DFT results

[PET-MAD-S 1.6 (machine-learned potential)] Pd8TaIn7 (space group I4mm), close pair: E_int of the pair (< 0 for attraction) = 0.108 eV
[r²SCAN-L] cubic Ga4Mn4PdCo7 (space group Fd-3m, cubic), distant dopant pair (remark: doubtful: it includes the strain energy of another functional's geometry): E_int of the pair (< 0 for attraction) = 0.303 eV
[LAK] W9Tl2Si16 (space group C2), middle pair (remark: doubtful: it includes the strain energy of another functional's geometry): E_int of the pair (< 0 for attraction) = -0.602 eV
[SCAN+rVV10] orthorhombic V7ScTa4 (space group C2221, orthorhombic), intermediate pair (remark: doubtful: it includes the strain energy of another functional's geometry): E_int of the pair (< 0 for attraction) = -0.423 eV
[r²SCAN] trigonal Ti3Hf3TeS5Se6 (space group P3, trigonal), distant dopant pair (remark: doubtful: it includes the strain energy of another functional's geometry): E_int of the pair (< 0 for attraction) = -0.515 eV
[r²SCAN] tetragonal Nb25La2C27 (space group I4/mmm, tetragonal), intermediate pair (remark: doubtful): E_int of the pair (< 0 for attraction) = 0.694 eV
[PET-MAD-S 1.6 (machine-learned potential)] monoclinic Ag4Pt7IrZr4 (space group C2, monoclinic), distant dopant pair: E_int of the pair (< 0 for attraction) = 0.053 eV
[GFN1-xTB (tight binding)] GaSn7Si6Ge10 (space group P1), far pair (remark: doubtful: it includes the strain energy of another functional's geometry): E_int of the pair (< 0 for attraction) = 0.768 eV